Calculated properties

monoclinic (P21/c) HfO2 with Mg on 3.12% of the cation sites and compensating vacancies on 1.56% of the O sites, clamped to the polar phase's (111) plane at +1% biaxial strain, in its own lowest orientation, one quasi-random Hf31MgO63 cell
functional: DFT (PBEsol)
remark: not checked against measurements
mean static permittivity (at fixed strain): 18.9
static permittivity normal to the film (at fixed strain, with its long axis at about 55° to the film's normal, its twofold axis at about 55° to the film's normal and the normal within its obtuse angle): 20.5
mean optical permittivity: 5.06
lowest principal static permittivity (at fixed strain): 16.2
middle principal static permittivity (at fixed strain): 19.6
highest principal static permittivity (at fixed strain): 20.9